low-density amorphous InGaZnO4 (5.53 g/cm³), H atom (of a hydroxyl; nearest O at 1.033 and 1.51 Å; its O has Ga at 1.86 Å (which has 4 O), Ga at 1.90 Å (4 O)) at interstitial H (charge +1; as a hydroxyl; nearest metals Ga at 2.3 Å, Ga at 2.3 Å, Zn at 2.5 Å, In at 2.9 Å and In at 3.0 Å) / LAK on r2SCAN geometries (remark: such values missed their lab check, which had only other elements; a learned potential made the glass; includes a lasting rearrangement of the glass) / ²H QCC (C_Q) 0.121 MHz / asymmetry parameter η of the electric field gradient tensor 0.30